Within DFT-r2SCAN, Mg2CuAl3 (P63/mmc, No. 194) is found to have a mean Bader basin volume (Mg) of 6.5 Å³, a mean Bader basin volume (Cu) of 26.4 Å³ and a mean Bader basin volume (Al) of 20.5 Å³.
Within DFT-r2SCAN, InNb6Te3Se5 (P-6, No. 174) is found to have a daylight through a 10 nm film of 28 %, a width of hyperbolic range of 0.31 eV and a mean interband ε2 from 800 to 2500 nm of 9.2.
MgZn17In (R3m, No. 160) was studied in DFT-r2SCAN, where its quadrupole coupling size (In) equals 116 MHz and its highest NQR line (In) equals 19.3 MHz.
TbNi12B6 (R-3m, No. 166) was studied in DFT-r2SCAN, where its energy of formation equals -0.40 eV per atom.
half-Heusler HfRhSb (F-43m) was studied in DFT-r2SCAN, where its energy of formation equals -1.06 eV per atom.
Within DFT-r2SCAN, TiPd9Al2 (P4/mmm) is found to have a mean Bader charge (Ti) of 1.60 e, a mean Bader charge (Pd) of -0.55 e and a mean Bader charge (Al) of 1.69 e.
Li4InOsO6 (C2, No. 5) was studied in DFT-r2SCAN, where its theoretical band gap equals 1.50 eV.
Within r2SCAN+U shifted to the HSE06 gap, Ni2Mn3W(PO4)6 (P1, No. 1) is found to have a refractive index at 589 nm (at 33° from b) of 1.92, a refractive index at 589 nm (at 24° from a) of 1.99 and a refractive index at 589 nm (at 42° from c) of 2.00.
Within r2SCAN+U, SrW2O6 (C2/m) is found to have a net moment of 0.22 μB per atom.
Na4GeO4 (P-1, No. 2) was studied in r2SCAN + SOC, where its valence spin splitting equals 0.00 meV, its valence spin splitting coefficient α equals 0.00 eV Å, its conduction spin splitting equals 0.00 meV and its conduction spin splitting coefficient α equals 0.00 eV Å.
Within DFT-r2SCAN, ZrZnIn (Amm2, No. 38) is found to have a plasma frequency of 3.89 eV, a rms Fermi velocity of 5.15 ×10⁵ m/s, a resistivity times mean free path of 17.7 ×10⁻¹⁶ Ω m², a lowest plasma frequency of 3.06 eV, a highest plasma frequency of 4.77 eV and a resistivity times mean free path along best axis of 12.0 ×10⁻¹⁶ Ω m².
Within r2SCAN+rVV10, BaNiAs (Pnma, No. 62) is found to have a reflectance (450 nm) of 32 %, a reflectance (550 nm) of 35 %, a reflectance (633 nm) of 40 % and a reflectance (650 nm) of 41 %.
W(PO4)2 (P-3m1, No. 164) was studied in DFT-HSE06, where its theoretical least direct gap equals 3.11 eV, its theoretical band gap with spin-orbit coupling equals 3.02 eV and its theoretical least direct gap with spin-orbit coupling equals 3.02 eV.
Within r2SCAN+U, anapaite (Ca2Fe(PO4)2·4H2O) is found to have an electron mass (at 6° from b) of 41 m_e.
Tl3Mn2SnF9 (P-3m1, No. 164) was studied in DFT-HSE06, where its sizes of the largest moments within atomic spheres (Mn) equals 4.23 μB.
Li2Pt2Zn3Al (P-4m2) was studied in DFT-r2SCAN, where its states at the Fermi level equals 0.28 per eV per atom.